DFT results

| crystal | space group | case | method | remark | defect formation enthalpy ΔH_f [eV] |
|---|---|---|---|---|---|
| ZnBi₂MnO₆ | R3 | neutral Zn on the Bi site (Zn_Bi) (site 1 of 2), supercell size: 30 atoms, reference: pure elements | r²SCAN+rVV10 | - | 1.12 |
| SrCoSi | P4/nmm | neutral missing Co atom (v_Co), supercell size: 24 atoms, reference: pure elements | DFT-LDA | doubtful: it includes the strain energy of another functional's geometry | 1.61 |